Simulation summary

amorphous TiHfSiSrO<sub>x</sub> (Ti:Hf:Si:Sr = 69:13:13:5); r2SCAN (remark: a learned potential made the glass); static dielectric constant 22.0